DFT results

O-site vacancy in an amorphous InGaZnO4 model cooled at 270 K/ps, mean over samples, Fermi level at the conduction band minimum, against ½O2; HISS (remark: a learned potential made the glass; not checked against measurements); formation energy of the most favorable site in the +2 charge state: 3.02 eV; formation energy of the most favorable site in the 0 charge state: 2.69 eV